manganese at a Σ3 (110) twist grain boundary in body-centered cubic molybdenum (1.19 solutes per nm² of boundary) was studied in DFT (r2SCAN) (remark: this method missed its lab check), where its lowest segregation energy E_seg,min with respect to the most stable solute site in bulk Mo (negative if bound) equals -0.06 eV.